hydroxylated monoclinic HfO2(001), with 7.6 bridging OH per nm², surface Hf atom (bonded to 6 O, and to Cl of the adsorbate; 1.1 Å below the adsorbate-free surface's top heavy atom) beside the adsorbed product of the step O-H* + AlCl3 → O-AlCl2* + HCl, coverage 0.95 per nm²; r²SCAN ΔSCF on r²SCAN+rVV10 geometries (remark: its lab check passed, but had no case like this; the product may have lower forms; less sure for a transition metal in a compound); E_B(Hf 4f7/2) − E_B(substrate Hf 4f7/2) 0.02 eV; ΔBE_initial(Hf 4f7/2) vs. substrate peak -0.14 eV; final-state contribution to the Hf 4f7/2 core-level shift relative to the substrate peak 0.16 eV